{"formula": "Ba2TiSi2O8", "sg": "P4bm", "case": "+4.5% biaxial strain in the (001) plane", "xc": "DFT-PBE", "hole mass (harmonic mean over directions) [m_e]": 2.705, "energy relative to the unstrained cell [meV/atom]": 39.04, "mean in-plane stress, positive in tension [GPa]": 8.995}
{"formula": "InCuO", "sg": "Cmme", "xc": "DFT-r2SCAN", "lattice constant a [Å]": 5.875, "lattice constant b [Å]": 8.306, "lattice constant c [Å]": 4.382, "density [g/cm³]": 6.037, "mean distance to the nearest neighbour [Å]": 1.999}